First-principles data

BLYP gives tetragonal Ta$_{2}$CrRu intermetallic (P4/mmm) a formation energy of -0.29 eV per atom.
hybrid DFT (HSE06) gives trigonal Ge1 Hf3 Sn2 (P3m1) a formation energy of 0.04 eV per atom.
AM05 predicts that tetragonal MnCo$_{5}$Ni$_{2}$ intermetallic (I4/mmm) (remark: doubtful: it includes the strain energy of another functional's geometry) has a formation energy of 0.05 eV per atom.
DFT (PBEsol) gives cubic CaMg$_{7}$Se$_{8}$ (calcium magnesium selenide) (F-43m) a formation energy of -1.26 eV per atom.
In experiments on Al1 K1 O4 Si1 (kaliophilite), the formation enthalpy is -2121.3 kJ/mol (298 K). MACE-MPA-0 (machine-learned potential) gives tetragonal Al1 K1 O4 Si1 (I-4) a formation energy of -2.93 eV per atom.
DFT-LDA predicts that orthorhombic Cl3 Cs1 I2 Rb4 (Immm) has a formation energy of -2.00 eV per atom.
DFT (PBEsol) gives Mg5S4Se (I4/mmm) a formation energy of -1.44 eV per atom.
HSE06+D3(BJ) gives monoclinic Mg6 S5 Te1 (Cm) a formation energy of -1.43 eV per atom.
RPA@r²SCAN predicts that triclinic CaAuF$_{5}$ (calcium gold fluoride) (P-1) (remark: doubtful: it includes the strain energy of another functional's geometry) has a formation energy of -2.30 eV per atom.
PBEsol+SOC predicts that monoclinic Na$_{3}$Cu$_{2}$AuC$_{6}$ (sodium copper gold carbide) (C2/m) (remark: doubtful: it includes the strain energy of another functional's geometry) has a formation energy of 0.39 eV per atom.
r²SCAN+D3(BJ)-ATM predicts that SrCu3S2O2 (Amm2) has a formation energy of -0.87 eV per atom.
r²SCAN+D3(BJ) predicts that triclinic Ge1 Hg3 S4 (P1) has a formation energy of -0.33 eV per atom.
AM05 predicts that trigonal Co$_{2}$Ga$_{3}$ intermetallic (P-3m1) has a formation energy of -0.32 eV per atom.
r²SCAN-L gives Ba2Rh4Ga2AsP (Amm2) a formation energy of -0.86 eV per atom.
RPA@r²SCAN predicts that Hf3Al2B4 (R32) has a formation energy of -0.50 eV per atom.
SCAN predicts that Ba2Cd2P2O (I4/mmm) (remark: doubtful: it includes the strain energy of another functional's geometry) has a formation energy of -1.05 eV per atom.
HSE06+D3(BJ) gives trigonal Hf1 S3 Se5 Ti3 (P3m1) a formation energy of -1.45 eV per atom.
rev-vdW-DF2 predicts that monoclinic Ba2 C2 Te1 (C2/m) has a formation energy of -0.74 eV per atom.
DFT (PBEsol) predicts that AlPS4 (I-4) has a formation energy of -0.58 eV per atom.
DFT (PBEsol) predicts that monoclinic SrPtP$_{2}$ (strontium platinum phosphide) (P2/m) has a formation energy of -0.94 eV per atom.
DFT-LDA gives orthorhombic S2 Sc2 Te1 (Immm) a formation energy of -1.80 eV per atom.
DFT-LDA predicts that Nb3Mo4 (R3m) (remark: doubtful: it includes the strain energy of another functional's geometry) has a formation energy of -0.08 eV per atom.
hybrid DFT (HSE06) predicts that trigonal Pd$_{2}$Zn$_{3}$ intermetallic (P-3m1) has a formation energy of -0.49 eV per atom.
DFT-LDA predicts that Tl2Cu6Se3S (Cm) has a formation energy of -0.16 eV per atom.
DFT (r2SCAN) gives Cs2MnF2Cl4 (I4/mmm) a formation energy of -2.18 eV per atom.
hybrid DFT (HSE06) gives KYSSe (R3m) a formation energy of -2.05 eV per atom.
rVV10 predicts that monoclinic Al2 S2 Se1 (C2/m) has a formation energy of -1.05 eV per atom.
N12 gives orthorhombic YScN$_{2}$ (yttrium scandium nitride) (Pmmn) a formation energy of -1.60 eV per atom.
DFT (r2SCAN) gives cubic TaW$_{2}$ intermetallic (Fd-3m) a formation energy of 0.07 eV per atom.
hybrid DFT (HSE06) gives Ta3OsRu2Fe3Zn3 (Imm2) (remark: doubtful) a formation energy of -0.13 eV per atom.
DFT (PBEsol) predicts that monoclinic Ag1 S1 Sb1 (C2/m) has a formation energy of -0.01 eV per atom.
DFT-LDA predicts that trigonal Ca1 O6 Pb1 Se1 (P312) (remark: doubtful: it includes the strain energy of another functional's geometry) has a formation energy of -1.63 eV per atom.